DFT results

Crystal	System	Method	Remark	Result
amorphous InGaZnO4	O atom (bonded to 1 In and 2 Ga; 2.83 Å from the defect) at an O vacancy holding two H (charge 0; as two H on metals; the missing O was bonded to 2 In and 1 Ga; nearest metals In at 2.0 Å, Ga at 2.0 Å, In at 2.9 Å, Ga at 3.6 Å and Ga at 3.9 Å)	DFT-r2SCAN	such values missed their lab check; a learned potential made the glass; includes a lasting rearrangement of the glass	electric quadrupole coupling constant C_Q of the O-17 nucleus 6.39 MHz; EFG asymmetry parameter η 0.18
amorphous In2O3	O atom (bonded to 4 In; 3.57 Å from the defect) at an O vacancy (charge +2; the missing O was bonded to 4 In; nearest metals In at 1.9 Å, In at 2.3 Å, In at 2.6 Å, In at 2.8 Å and In at 3.0 Å)	LAK on r²SCAN geometries	such values missed their lab check; a learned potential made the glass	electric quadrupole coupling constant C_Q of the O-17 nucleus 2.26 MHz
a-In–Ga–Zn–O with cation ratio In:Ga:Zn = 1:1:2	O atom (bonded to 2 Ga and 1 Zn; 3.19 Å from the defect) at interstitial H (charge -1; as a hydroxyl; nearest metals Ga at 2.5 Å, In at 2.7 Å, Ga at 2.8 Å, In at 3.0 Å and Zn at 3.1 Å)	LAK on r²SCAN geometries	such values missed their lab check; a learned potential made the glass; the structure isn't a minimum in HSE06; metals trap two of the electrons, and in HSE06 such forms are almost never as stable as charge +1; includes a lasting rearrangement of the glass	electric quadrupole coupling constant C_Q of the O-17 nucleus 5.67 MHz
a-In–Ga–Zn–O with cation ratio In:Ga:Zn = 2:2:1	O atom (bonded to 2 In and 1 Ga at 1.81 to 2.20 Å), defect-free, quenched sample 8	LAK on r²SCAN geometries	such values missed their lab check; a learned potential made the glass	electric quadrupole coupling constant C_Q of the O-17 nucleus 6.05 MHz
amorphous In-Ga-Zn oxide (In:Ga:Zn = 1:1:4)	O atom (bonded to 1 In and 3 Zn; 3.30 Å from the defect) at an O vacancy holding one H (charge +1; as H on metal; the missing O was bonded to 1 In, 1 Ga and 1 Zn; nearest metals In at 1.8 Å, Zn at 2.5 Å, Ga at 2.6 Å, In at 3.2 Å and Zn at 3.4 Å)	HSE06 on r²SCAN geometries	such values missed their lab check; a learned potential made the glass; the sign means little, as η is near 1	electric quadrupole coupling constant C_Q of the O-17 nucleus 1.35 MHz
amorphous In-Ga-Zn oxide (In:Ga:Zn = 3:1:2)	O atom (bonded to 2 In and 1 Ga; 3.06 Å from the defect) at an O vacancy holding two H (charge +2; as one H on metal and a hydroxyl; the missing O was bonded to 2 In and 1 Ga; nearest metals Ga at 1.8 Å, In at 2.2 Å, In at 2.4 Å, Ga at 3.4 Å and Zn at 3.5 Å)	DFT-r2SCAN	such values missed their lab check; a learned potential made the glass	electric quadrupole coupling constant C_Q of the O-17 nucleus 5.18 MHz; EFG asymmetry parameter η 0.42
a-In–Ga–Zn–O with cation ratio In:Ga:Zn = 10:1:1	O atom (bonded to 3 In at 2.07 to 2.16 Å), defect-free, quenched sample 2	r²SCAN with semicore states	such values missed their lab check; a learned potential made the glass	electric quadrupole coupling constant C_Q of the O-17 nucleus 5.28 MHz
a-In–Ga–Zn–O with cation ratio In:Ga:Zn = 4:2:3	O atom (bonded to 1 In, 1 Ga and 1 Zn at 1.81 to 2.18 Å), defect-free, quenched sample 2	r²SCAN with semicore states	such values missed their lab check; a learned potential made the glass	electric quadrupole coupling constant C_Q of the O-17 nucleus 4.02 MHz
a-In–Ga–Zn–O with cation ratio In:Ga:Zn = 1:4:1	O atom (bonded to 1 In and 2 Ga; 2.71 Å from the defect) at interstitial H (charge -1; as H on metal; nearest metals Ga at 1.6 Å, Zn at 2.5 Å, Ga at 2.7 Å, In at 2.9 Å and In at 3.3 Å)	HSE06 on r²SCAN geometries	such values missed their lab check; a learned potential made the glass; usually not the lowest form at this charge	electric quadrupole coupling constant C_Q of the O-17 nucleus 6.07 MHz
amorphous In-Zn oxide (In:Zn = 1:3)	O atom (bonded to 1 In and 3 Zn; 2.65 Å from the defect) at interstitial H (charge +1; as a hydroxyl; nearest metals Zn at 2.3 Å, Zn at 2.3 Å, Zn at 2.5 Å, Zn at 2.5 Å and In at 2.6 Å)	HSE06 on r²SCAN geometries	such values missed their lab check; a learned potential made the glass	electric quadrupole coupling constant C_Q of the O-17 nucleus 3.18 MHz
a-In–Ga–Zn–O with cation ratio In:Ga:Zn = 1:2:1	O atom (bonded to 3 Ga; 3.21 Å from the defect) at an O vacancy (charge 0; the missing O was bonded to 1 In, 2 Ga and 1 Zn; nearest metals In at 1.4 Å, Ga at 1.8 Å, Zn at 2.5 Å, Ga at 2.5 Å and Ga at 3.5 Å)	HSE06 on r²SCAN geometries	such values missed their lab check; a learned potential made the glass	electric quadrupole coupling constant C_Q of the O-17 nucleus 5.41 MHz
amorphous In-Zn oxide (In:Zn = 1:5)	O atom (neighbours Zn at 1.94 Å (which has 4 O), In at 2.10 Å (5 O), In at 2.16 Å (5 O), Zn at 2.21 Å (4 O); 2.56 Å from the defect) at interstitial H (charge -1; as H on metal; nearest metals Zn at 1.6 Å, In at 2.1 Å, Zn at 2.6 Å, Zn at 3.2 Å and Zn at 3.2 Å)	LAK on r²SCAN geometries	such values missed their lab check; a learned potential made the glass; usually not the lowest form at this charge	electric quadrupole coupling constant C_Q of the O-17 nucleus 3.05 MHz; EFG asymmetry parameter η 0.86
amorphous In-Ga-Zn oxide (In:Ga:Zn = 1:3:2)	O atom (bonded to 1 In and 2 Ga; 3.84 Å from the defect) at an O vacancy (charge 0; the missing O was bonded to 1 In, 1 Ga and 1 Zn; nearest metals Zn at 1.7 Å, In at 2.0 Å, Ga at 2.6 Å, Zn at 3.2 Å and Ga at 3.6 Å)	LAK on r²SCAN geometries	such values missed their lab check; a learned potential made the glass	electric quadrupole coupling constant C_Q of the O-17 nucleus 2.01 MHz
amorphous Ga2O3	O atom (bonded to 4 Ga at 1.85 to 2.06 Å), defect-free, quenched sample 3	LAK on r²SCAN geometries	such values missed their lab check; a learned potential made the glass	electric quadrupole coupling constant C_Q of the O-17 nucleus 3.05 MHz
a-In–Ga–Zn–O with cation ratio In:Ga:Zn = 5:1:3	O atom (bonded to 1 In, 1 Ga and 2 Zn at 1.93 to 2.11 Å), defect-free, quenched sample 3	r²SCAN with semicore states	such values missed their lab check; a learned potential made the glass	electric quadrupole coupling constant C_Q of the O-17 nucleus 3.22 MHz
amorphous GaZnO_x (Ga/Zn = 2/1)	O atom (bonded to 2 Ga and 1 Zn at 1.83 to 1.95 Å), defect-free, quenched sample 2	r²SCAN with semicore states	such values missed their lab check; a learned potential made the glass	electric quadrupole coupling constant C_Q of the O-17 nucleus 4.77 MHz
amorphous GaZnO_x (Ga/Zn = 1/5)	O atom (bonded to 4 Zn at 1.97 to 2.03 Å), defect-free, quenched sample 1	HSE06 on r²SCAN geometries	such values missed their lab check; a learned potential made the glass	electric quadrupole coupling constant C_Q of the O-17 nucleus 4.06 MHz
a-In–Ga–Zn–O with cation ratio In:Ga:Zn = 1:3:6	O atom (bonded to 1 Ga and 3 Zn; 3.25 Å from the defect) at interstitial H (charge -1; as H on metal; nearest metals Zn at 1.7 Å, Zn at 1.7 Å, Zn at 2.9 Å, Ga at 3.0 Å and Zn at 3.3 Å)	DFT-r2SCAN	such values missed their lab check; a learned potential made the glass; usually not the lowest form at this charge; includes a lasting rearrangement of the glass; the sign means little, as η is near 1	electric quadrupole coupling constant C_Q of the O-17 nucleus -1.40 MHz; EFG asymmetry parameter η 0.96
amorphous In-Ga oxide (In:Ga = 3:1)	O atom (bonded to 2 In and 1 Ga; 2.95 Å from the defect) at an O vacancy holding one H (charge +1; as H on metal; the missing O was bonded to 3 In and 1 Ga; nearest metals In at 2.1 Å, In at 2.4 Å, In at 2.5 Å, Ga at 3.2 Å and Ga at 3.4 Å)	HSE06 on r²SCAN geometries	such values missed their lab check; a learned potential made the glass; includes a lasting rearrangement of the glass	electric quadrupole coupling constant C_Q of the O-17 nucleus 5.26 MHz
a-In–Ga–Zn–O with cation ratio In:Ga:Zn = 4:1:1	O atom (of a hydroxyl; neighbours Zn at 2.08 Å (which has 4 O), In at 2.17 Å (5 O), In at 2.31 Å (5 O); H at 1.009 Å; 1.01 Å from the defect) at interstitial H (charge +1; as a hydroxyl; nearest metals Zn at 2.4 Å, In at 2.5 Å, In at 2.6 Å, In at 2.7 Å and In at 2.7 Å)	LAK on r²SCAN geometries	such values missed their lab check; a learned potential made the glass	electric quadrupole coupling constant C_Q of the O-17 nucleus -3.86 MHz; EFG asymmetry parameter η 0.63
amorphous In-Ga oxide (In:Ga = 1:1)	O atom (bonded to 1 In and 2 Ga; 2.71 Å from the defect) at an O vacancy holding one H (charge +1; as H on metal; the missing O was bonded to 1 In and 2 Ga; nearest metals Ga at 1.7 Å, In at 2.2 Å, Ga at 2.8 Å, In at 3.4 Å and Ga at 3.6 Å)	HSE06 on r²SCAN geometries	such values missed their lab check; a learned potential made the glass; includes a lasting rearrangement of the glass	electric quadrupole coupling constant C_Q of the O-17 nucleus 4.80 MHz
a-In–Ga–Zn–O with cation ratio In:Ga:Zn = 5:1:6	O atom (bonded to 1 In and 2 Zn; 3.58 Å from the defect) at interstitial H (charge +1; as a hydroxyl; nearest metals Zn at 2.5 Å, In at 2.5 Å, Ga at 2.6 Å, Zn at 2.7 Å and Zn at 3.0 Å)	HSE06 on r²SCAN geometries	such values missed their lab check; a learned potential made the glass; includes a lasting rearrangement of the glass	electric quadrupole coupling constant C_Q of the O-17 nucleus -5.40 MHz
amorphous InZnO_x (In/Zn = 5/1)	O atom (bonded to 3 In; 3.63 Å from the defect) at an O vacancy (charge 0; the missing O was bonded to 3 In and 1 Zn; nearest metals In at 1.8 Å, Zn at 2.4 Å, In at 2.6 Å, In at 2.7 Å and In at 3.0 Å)	HSE06 on r²SCAN geometries	such values missed their lab check; a learned potential made the glass; it may ionize in a larger cell	electric quadrupole coupling constant C_Q of the O-17 nucleus 5.28 MHz